{"formula": "trigonal K3MoNaO8W", "sg": "No. 156", "case": "uniaxial strain ε = +1% along [11-20]", "xc": "DFT-PBEsol", "remark": "doubtful: the cells may differ in a second way, such as a distortion that only some of them made, so their differences needn't come from the stated change; without LO-TO splitting", "highest Γ-point phonon frequency [1/cm]": 939}